DFT results

dehydrated amorphous SiO$_2$ with 1.4 free OH groups per nm² and strained, exposed Si atoms, H2 adsorbed on a full inhibitor layer of aniline (bound by aniline → C6H6N* + H*; 1.4 per nm²), 1.45 nm² cell | optB88-vdW//r²SCAN+rVV10 (remark: r2SCAN+rVV10 missed its lab check on layers' densities and losses; one patch of a glass that a learned potential made; the slab has a lower form) | molecular adsorption energy (negative if bound): -0.10 eV
TiN(111), with a full layer of NH in the places of the next N versus amorphous HfO2 with 6.7 OH per nm², initial uptake of tetrakis(tert-butoxo)hafnium with no inhibitor, precursor at 10 Pa | transition-state theory on optB88-vdW//r²SCAN+rVV10 (no better than guessing on published processes) (remark: r2SCAN+rVV10 missed its lab check on sticking probabilities; first steps on ideal surfaces, not a film's selectivity; one patch of a glass that a learned potential made; this approach missed its lab check on selectivity; uptake on NH-covered TiN may be too high) | log10 relative uptake rate of TiN with a NH adlayer with respect to HfO$_2$ at 150 °C: -5.4 | log10 relative uptake rate of TiN with a NH adlayer with respect to HfO$_2$ at 250 °C: -6.3 | log10 relative uptake rate of TiN with a NH adlayer with respect to HfO$_2$ at 350 °C: -6.8
bare (100) face of TiN, reaction C2H5S* → C2H5* + S* at a full inhibitor layer of diethyl sulfide (bound by Et2S → C2H5S* + C2H5*; 2.2 per nm²), 1.78 nm² cell | transition-state theory on optB88-vdW//r²SCAN+rVV10 (remark: r2SCAN+rVV10 missed its lab check on layers' densities and losses; the products may lie far above their lowest places; the reference surface relaxed to a lower form; with estimated vibrations) | log10 of the rate constant of the reverse reaction in s⁻¹ at 250 °C: 4.0
clean Pt(111), reaction [C5H4N]* + MoCl5 → Cl* + [C5H4N]MoCl4* at a full inhibitor layer of pyridine (bound by pyridine → C5H4N* + ½ H2; 4.2 per nm²), 1.67 nm² cell, gas at 10 Pa | transition-state theory on optB88-vdW//r²SCAN+rVV10 (remark: not checked against measurements; each molecule is taken to wait as the bound ion; from a constrained structure, not a true saddle; the adsorbed precursor is ionized, so this holds only at about one per cell; the product can fall back, so it assumes a further step that takes 1 s; with estimated vibrations) | log10 of net reaction events per site per second at 250 °C, disregarding competing reactions: -17.0 | log10 of net reaction events per site per second at 400 °C, disregarding competing reactions: -13.3 | log10 of net reaction events per site per second at 550 °C, disregarding competing reactions: -11.7
amorphous HfO$_2$ with 6.7×10¹⁴ OH/cm², HfCl4 adsorbed on a full inhibitor layer of p-toluidine (bound by toluidine + OH* → C7H8N* + H2O; 4.2 per nm²), 1.19 nm² cell | transition-state theory on optB88-vdW//r²SCAN+rVV10 (remark: not checked against measurements; one patch of a glass that a learned potential made; with estimated vibrations) | base-10 logarithm of the rate constant for desorption of the intact molecule in s⁻¹ at 150 °C: 11.5 | base-10 logarithm of the rate constant for desorption of the intact molecule in s⁻¹ at 250 °C: 12.4 | base-10 logarithm of the rate constant for desorption of the intact molecule in s⁻¹ at 350 °C: 13.1
Cu2O(100) with 5.6 bridging OH per nm² (a model of copper's native oxide), reaction Ru(EtCp)2 → C14H17Ru* + H* (by C-H scission, and then H2O leaves to the gas; Ru(EtCp)2 = bis(ethylcyclopentadienyl)ruthenium) at a full inhibitor layer of 3-hexyne (bound by hexyne + H* → C6H11*; 2.8 per nm²), less one molecule per cell,, 1.43 nm² cell, gas at 10 Pa | transition-state theory on rev-vdW-DF2//r²SCAN+rVV10 (remark: not checked against measurements; with estimated vibrations) | log10 of net reaction events per site per second at 150 °C, disregarding competing reactions: -7.6 | log10 of net reaction events per site per second at 250 °C, disregarding competing reactions: -6.4 | log10 of net reaction events per site per second at 350 °C, disregarding competing reactions: -5.5
bare Ru(0001), reaction Co(CO)3(NO) → Co(CO)2(NO)* + CO* at a full inhibitor layer of (dimethylamino)trimethylsilane (bound by SiMe3(NMe2) → SiC5H14N* + ½ H2; 1.9 per nm²), less one molecule per cell,, 1.57 nm² cell, gas at 10 Pa | transition-state theory on r²SCAN+rVV10 (remark: not checked against measurements; an unconfirmed saddle; with estimated vibrations) | log10 of net reaction events per site per second at 150 °C, disregarding competing reactions: 4.3 | log10 of net reaction events per site per second at 250 °C, disregarding competing reactions: 4.2 | log10 of net reaction events per site per second at 350 °C, disregarding competing reactions: 4.0
clean W(110), reaction C6H5S* + H2O → PhSH + OH* at a full inhibitor layer of benzenethiol (bound by PhSH → C6H5S* + ½ H2; 2.0 per nm²), 1.48 nm² cell, gas at 10 Pa | transition-state theory on r²SCAN+rVV10 (remark: this method missed its lab check on layers' densities and losses) | log10 of the rate coefficient for desorption of the gaseous product in s⁻¹ at 250 °C: -10.3 | log10 of the reaction probability at 250 °C: -31.8
model native oxide of Mo: a-MoO$_3$, 4.1 OH nm⁻², reaction MoCp2H2 → MoH(C5H5)2* + H* (MoCp2H2 = bis(cyclopentadienyl)dihydridomolybdenum), 1.46 nm² cell, gas at 10 Pa | transition-state theory on optB88-vdW//r²SCAN+rVV10 (remark: r2SCAN+rVV10 missed its lab check on sticking probabilities; one patch of a glass that a learned potential made; the path was followed in a higher electronic state; the product can fall back, so it assumes a further step that takes 1 s) | log10 of net reaction events per site per second at 150 °C, disregarding competing reactions: -11.3 | log10 of net reaction events per site per second at 250 °C, disregarding competing reactions: -9.1 | log10 of net reaction events per site per second at 350 °C, disregarding competing reactions: -7.8 | log10 of net reaction events per site per second at 450 °C, disregarding competing reactions: -8.3
amorphous Al$_2$O$_3$ with 7.2×10¹⁴ OH/cm², MoO2Cl2 adsorbed on a full inhibitor layer of (dimethylamino)dimethyl(3,3,3-trifluoropropyl)silane (bound by SiMe2(C2H4CF3)(NMe2) + H* → SiC5H10F3* + C2H7N; 1.8 per nm²), less one molecule per cell,, 1.11 nm² cell | optB88-vdW//r²SCAN+rVV10 (remark: not checked against measurements; one patch of a glass that a learned potential made; the slab has a lower form) | molecular adsorption energy (negative if bound): -1.53 eV
bare Cu(111), reaction Ru(PhEt)(Et-chd) → C16H21Ru* + H* (by C-H scission; Ru(PhEt)(Et-chd) = (1-ethyl-1,4-cyclohexadiene)(ethylbenzene)ruthenium), 1.48 nm² cell | RPBE//r²SCAN+rVV10 (remark: r2SCAN+rVV10 missed its lab check on barriers; a lower path may exist) | activation barrier relative to the adsorbed state: 1.65 eV | saddle-point energy relative to the isolated reactants: 2.32 eV
clean Mo(110), reaction MoO2Cl2 → MoO2Cl* + Cl* at a full inhibitor layer of (dimethylamino)dimethyl(3,3,3-trifluoropropyl)silane (bound by SiMe2(C2H4CF3)(NMe2) → SiC7H15NF3* + ½ H2; 2.0 per nm²), 1.54 nm² cell, gas at 10 Pa | transition-state theory on optB88-vdW//r²SCAN+rVV10 (remark: not checked against measurements; an upper limit; other bonds change too; the adsorbed precursor is ionized, so this holds only at about one per cell; the inhibitors move aside, over an unknown barrier; with estimated vibrations) | log10 of net reaction events per site per second at 250 °C, disregarding competing reactions: 4.2 | log10 of net reaction events per site per second at 400 °C, disregarding competing reactions: 4.2 | log10 of net reaction events per site per second at 550 °C, disregarding competing reactions: 4.1
uncovered t-W$_2$N(001), β-Mo$_2$N prototype, bis(ethylcyclopentadienyl)ruthenium adsorbed on a full inhibitor layer of (dimethylamino)trimethylsilane (bound by SiMe3(NMe2) → SiC5H14N* + ½ H2; 2.0 per nm²), less one molecule per cell,, 1.46 nm² cell | r²SCAN+rVV10 (remark: not checked against measurements; its electronic state is in doubt; the slab has a lower form) | molecular adsorption energy (negative if bound): -1.13 eV
bare cubic TaN(100), distorted, reaction MoCl5 → MoCl4* + Cl* at a full inhibitor layer of pyridine (bound by pyridine → C5H4N* + ½ H2; 5.2 per nm²), less one molecule per cell,, 1.54 nm² cell, gas at 10 Pa | transition-state theory on r²SCAN+rVV10 (remark: not checked against measurements; each molecule is taken to wait as the bound ion; from a constrained structure, not a true saddle; the adsorbed precursor is ionized, so this holds only at about one per cell; the ideal slab's distortion is peculiar to this cell; the top may be a constrained point on the way into the layer; with estimated vibrations) | Arrhenius activation energy of the reaction from the adsorbed state at 400 °C: 0.23 eV | log10(ν / s⁻¹) of the reaction out of the adsorbed state at 400 °C: 12.2 | log k (base 10, k in s⁻¹) for the surface reaction from the adsorbed state at 400 °C: 10.4 | lg(r$_f$ / s⁻¹) per site, reverse reaction excluded, T = 400 °C: 4.1
bare NiAl(110), reaction C4H9S* → C4H9* + S* at a full inhibitor layer of butanethiol (bound by BuSH → C4H9S* + ½ H2; 6.5 per nm²), 0.92 nm² cell | transition-state theory on optB88-vdW//r²SCAN+rVV10 (remark: r2SCAN+rVV10 missed its lab check on layers' densities and losses; with estimated vibrations) | Arrhenius activation energy in the forward direction at 250 °C: 0.92 eV | log10 of the forward rate constant in s⁻¹ at 250 °C: 4.2 | lg(r$_f$ / s⁻¹) per site, reverse reaction excluded, T = 250 °C: 4.2
amorphous WO3 with 4.1 OH per nm² (a model of tungsten's native oxide), carrying the product of O-H* + Mo(cht)(CO)3 → O-Mo(CO)3(cht·H)*, reaction Mo(CO)3(cht·H)* + H2 → MoH(CO)3* + cht·H2, 1.46 nm² cell | r²SCAN+rVV10 (remark: not checked against measurements; a higher saddle may lie on the way; one patch of a glass that a learned potential made; the precursor's own reaction is doubtful) | activation barrier relative to the adsorbed state: 1.21 eV | saddle-point energy relative to the isolated reactants: 1.11 eV
clean Co(0001), reaction [C4H7O]* + MoCl5 → Cl* + [C4H7O]MoCl4* at a full inhibitor layer of butanal (bound by butanal → C4H7O* + ½ H2; 6.1 per nm²), less one molecule per cell,, 1.47 nm² cell | rev-vdW-DF2//r²SCAN+rVV10 (remark: not checked against measurements; the reference layer relaxed to a lower form) | reaction energy from the separated reactants to the adsorbed products: -0.98 eV